Calculated properties

## wurtzite AlN (P63mc), Y on Al's site next to a vacancy of Al, charge -2, spin 1/2, about Cs symmetry, nucleus: Al with 4 N at 1.86 to 1.92 Å, 1.86 Å from the atom with the most spin, mean of 2 alike
PBEsol on HSE06 geometries results
e²qQ/h of ²⁷Al: 5.09 MHz
local spin population from Voronoi analysis: 0.002 electrons